## orthorhombic ordered Sc$_{0.75}$In$_{0.25}$N (space group Pmmm, no. 47), biaxially strained by +2.4% in the (010) plane
PBEsol results
energy difference ΔE with respect to the unstrained lattice: 15.09 meV atom⁻¹
mean biaxial stress (tension positive): 8.320 GPa

## trigonal Ga$_{2}$NP (space group P3m1, no. 156), biaxially strained by +2.4% in the (10$\bar{1}$0) plane
PET-OMat-S (machine-learned potential) results
energy difference ΔE with respect to the unstrained lattice: 12.01 meV atom⁻¹
mean biaxial stress (tension positive): 4.799 GPa

## 3R-MoSe2 (space group R3m), -2.4% uniaxial strain along [0001], other dimensions held
GFN1-xTB (tight binding) results
remark: doubtful: it relaxed to a cell whose proportions differ from the given one's by over 8%
energy difference ΔE with respect to the unstrained lattice: 2.719 meV atom⁻¹
applied uniaxial stress (σ > 0 for tension): -1.944 GPa

## rock-salt ZrN (space group Fm-3m), +3% uniaxial strain along [111]
PET-OMAD-S (machine-learned potential) results
energy difference ΔE with respect to the unstrained lattice: 7.642 meV atom⁻¹
applied uniaxial stress (σ > 0 for tension): 7.056 GPa

## hexagonal GaP, biaxially strained by +3% in the (11$\bar{2}$0) plane
PET-MAD-S 1.6 (machine-learned potential) results
energy difference ΔE with respect to the unstrained lattice: 19.36 meV atom⁻¹
mean biaxial stress (tension positive): 4.926 GPa

## monoclinic ZnSiPSb (space group Cc, no. 9), biaxially strained by -0.75% in the (001) plane
r2SCAN results
energy difference ΔE with respect to the unstrained lattice: 0.927 meV atom⁻¹
mean biaxial stress (tension positive): -0.881 GPa

## rock salt CdO, biaxially strained by +1.2% in the (001) plane
HSE06 results
energy difference ΔE with respect to the unstrained lattice: 2.193 meV atom⁻¹
mean biaxial stress (tension positive): 2.174 GPa

## orthorhombic CaMgO$_{2}$ (space group Pmmn, no. 59), biaxially strained by +2.4% in the (001) plane, cell otherwise fixed
AM05 results
energy difference ΔE with respect to the unstrained lattice: 12.24 meV atom⁻¹
mean biaxial stress (tension positive): 6.556 GPa

## monoclinic Hf$_{2}$GeS$_{4}$Se$_{2}$ (space group Cm, no. 8), -1% axial strain in the [010] direction
rVV10 results
energy difference ΔE with respect to the unstrained lattice: 0.840 meV atom⁻¹
applied uniaxial stress (σ > 0 for tension): -1.136 GPa

## monoclinic Mg$_{2}$Hg$_{4}$Se$_{5}$S (space group Cm, no. 8), biaxially strained by -0.75% in the (100) plane
r2SCAN results
energy difference ΔE with respect to the unstrained lattice: 0.673 meV atom⁻¹
mean biaxial stress (tension positive): -0.515 GPa

## tetragonal Cu$_{2}$GaBTe$_{4}$ (space group I$\bar{4}$, no. 82), +1% strain along [100], no Poisson relaxation
SevenNet-l3i5+D3(BJ) (machine-learned potential) results
energy difference ΔE with respect to the unstrained lattice: 0.544 meV atom⁻¹
applied uniaxial stress (σ > 0 for tension): 0.735 GPa

## cubic ordered Sc$_{0.75}$Al$_{0.25}$N (space group Pm$\bar{3}$m, no. 221), -2.25% strain along [001], no Poisson relaxation
r2SCAN results
energy difference ΔE with respect to the unstrained lattice: 8.121 meV atom⁻¹
applied uniaxial stress (σ > 0 for tension): -10.68 GPa

## tetragonal GaAl$_{2}$As$_{2}$Sb (space group I$\bar{4}$m2, no. 119), +2.25% strain along [100], no Poisson relaxation
PBEsol results
energy difference ΔE with respect to the unstrained lattice: 4.360 meV atom⁻¹
applied uniaxial stress (σ > 0 for tension): 2.508 GPa

## TiCoGe (space group P-62m), -1.2% uniaxial strain along [11-20]
PET-OMat-S (machine-learned potential) results
energy difference ΔE with respect to the unstrained lattice: 1.188 meV atom⁻¹
applied uniaxial stress (σ > 0 for tension): -2.248 GPa

## Ag2ZnSnTe4 (space group I-4), +1.5% biaxial strain in the (001) plane
r2SCAN+SOC results
energy difference ΔE with respect to the unstrained lattice: 1.872 meV atom⁻¹
mean biaxial stress (tension positive): 0.611 GPa

## Ba2SrW2O9 (space group R-3m), +1.12% shear strain between [1-100] and [0001]
PBEsol results
energy difference ΔE with respect to the unstrained lattice: 0.292 meV atom⁻¹
shearing stress: 0.621 GPa

## trigonal Ba$_{3}$HfZr$_{2}$O$_{9}$ (space group P$\bar{3}$m1, no. 164), +1.12% shear deformation between [0001] and [11$\bar{2}$0]
MACE-MPA-0 (machine-learned potential) results
energy difference ΔE with respect to the unstrained lattice: 0.573 meV atom⁻¹
shearing stress: 1.074 GPa

## orthorhombic ordered Ta$_{0.25}$Nb$_{0.75}$Mo (space group Pmmm, no. 47), +0.8% axial strain in the [010] direction
PET-OMat-S (machine-learned potential) results
energy difference ΔE with respect to the unstrained lattice: 0.399 meV atom⁻¹
applied uniaxial stress (σ > 0 for tension): 0.982 GPa

## orthorhombic ordered In$_{0.25}$Al$_{0.75}$P$_{0.75}$As$_{0.25}$ (space group Pmm2, no. 25), biaxially strained by -0.75% in the (001) plane
r2SCAN results
energy difference ΔE with respect to the unstrained lattice: 0.970 meV atom⁻¹
mean biaxial stress (tension positive): -0.935 GPa

## monoclinic Rb$_{2}$CaThO$_{4}$ (space group P2/m, no. 10), biaxially strained by +3.6% in the (010) plane
PBEsol results
energy difference ΔE with respect to the unstrained lattice: 18.99 meV atom⁻¹
mean biaxial stress (tension positive): 4.418 GPa

## rhombohedral ordered MgAl$_{0.5}$Ga$_{1.5}$O$_{4}$ (space group R$\bar{3}$m, no. 166), +3% shear deformation between [11$\bar{2}$0] and [1$\bar{1}$00]
PBEsol+D3 results
energy difference ΔE with respect to the unstrained lattice: 2.663 meV atom⁻¹
shearing stress: 2.764 GPa

## Co2N (space group Pnnm), +0.8% biaxial strain in the (001) plane
PET-OMAD-S (machine-learned potential) results
energy difference ΔE with respect to the unstrained lattice: 1.370 meV atom⁻¹
mean biaxial stress (tension positive): 3.079 GPa

## 3R-MoS$_{2}$ (space group R3m, no. 160), -1.5% axial strain in the [11$\bar{2}$0] direction
LDA results
energy difference ΔE with respect to the unstrained lattice: 2.895 meV atom⁻¹
applied uniaxial stress (σ > 0 for tension): -3.582 GPa

## 21R-SiC, +1.2% axial strain in the [1$\bar{1}$00] direction
r2SCAN results
energy difference ΔE with respect to the unstrained lattice: 2.271 meV atom⁻¹
applied uniaxial stress (σ > 0 for tension): 5.853 GPa